{"compound": "Ca2NiSn6", "space_group": "Amm2", "method": "r²SCAN", "V/N [Å³/atom]": 26}
{"compound": "SrRhPd2Ga4", "space_group": "R-3m", "method": "r²SCAN", "E_form [eV atom⁻¹]": -0.6}
{"compound": "Li2NpSnCl8", "space_group": "P-1", "method": "r²SCAN+rVV10", "Np atomic magnetic moment μ(Np) [Bohr magnetons]": 2.86}
{"compound": "Ti₂Mn₄Al₃", "space_group": "P-3m1", "method": "r²SCAN", "minimum Mn–Al interatomic distance [Å]": 2.55, "minimum Ti–Mn interatomic distance [Å]": 2.61}
{"compound": "Sc₂BC₂", "space_group": "I4/mmm", "method": "r²SCAN", "3d-projected electron count per Sc site in the occupied bands": 1.7, "scandium 3d band centre (filled states only, Fermi level at zero) [eV]": -2.93, "2p-projected electron count per B site in the occupied bands": 2.4, "2p-projected electron count per C site in the occupied bands": 3.5, "carbon 2p band centre (filled states only, Fermi level at zero) [eV]": -3.50}
{"compound": "ZrTaRu₂", "space_group": "P4/mmm", "method": "r²SCAN", "R(450 nm) [%]": 53, "R(550 nm) [%]": 51, "R(633 nm) [%]": 48, "R(650 nm) [%]": 47}
{"compound": "C₂₀H₂₅NO₅", "space_group": "P1", "method": "r²SCAN+rVV10", "electron effective mass for density of states calculations [m₀]": 8.1, "300 K effective density of conduction-band states NC [per cm³]": 5.7e+20, "energy distance from the lowest conduction band to the next [eV]": 0.20, "effective mass of holes [m₀]": 13, "effective hole mass for density of states calculations [m₀]": 9.9, "Nv at 300 K [per cm³]": 7.8e+20}
{"compound": "TaNbRhIr", "space_group": "I-4m2", "method": "r²SCAN", "average interband ε₂ between 800 and 2500 nm": 23}